CdZnCl4 [C2/m], sheet, 1 layer / PBE+D3(BJ) / electron affinity (EA): 3.70 eV
InAlSbBi(11-20) slab [R3m], d_slab = 6.9 Å / PBE+D3(BJ) / electron affinity (EA): 4.24 eV
Ge2SSe [P21/m], freestanding sheet, 3L / PBEsol / electron affinity (EA): 3.69 eV
CuNaCl2(11-20) slab [P3m1], d_slab = 4.1 Å / HSE06 / electron affinity (EA): 2.06 eV
Pb6SeTe5(10-10) slab [P-3m1], d_slab = 7.8 Å / r2SCAN / electron affinity (EA): 4.09 eV
chromium silicon telluride (CrSiTe3), point defect Ag_Cr in a sheet, 1 of 6 replaced / HSEsol / electron affinity (EA): 5.02 eV
SiGeC2, sheet / HSE06 / electron affinity (EA): 2.31 eV
Hg2SSe [P3m1], (11-20) surface, 8.5 Å film / LAK / electron affinity (EA): 4.59 eV
RbCs2I3(110) slab [I4/mmm], d_slab = 15.1 Å / PBE+D3 / electron affinity (EA): 1.43 eV
TiBrCl [P4/nmm], (100) surface, 9.2 Å film / HSE06 / electron affinity (EA): 2.46 eV
wurtzite ZnO [P63mc], (10-10) surface, 5.6 Å film / HSE06@PBE / electron affinity (EA): 4.38 eV; vs measured: electron affinity = 4.6 eV (single crystal, (10-10) face, sputtered and annealed, extrapolated to time zero after annealing, ARUPS)
tetragonal hafnium oxide(100) slab, d_slab = 14.4 Å / HSE06@PBE / electron affinity (EA): 1.53 eV; vs measured: HfO2 (phase not stated): electron affinity = 2.5 eV
Bi2Sb4Se6Te3, point defect S_Se (next to 3 Sb) in a sheet, 1 of 12 replaced / HSE06@PBE (remark: doubtful) / electron affinity (EA): 4.65 eV
Al4GaAs5(100) slab [Imm2], d_slab = 4.0 Å / PBEsol / electron affinity (EA): 3.75 eV
Ge2SiC [P3m1], (11-20) surface, 7.2 Å film / PBE / electron affinity (EA): 4.50 eV
indium nitride (InN), (11-20) slab, d_slab = 7.1 Å / PW91 / electron affinity (EA): 4.84 eV; vs measured: InN (P63mc): electron affinity = 5.8 eV (approximate value)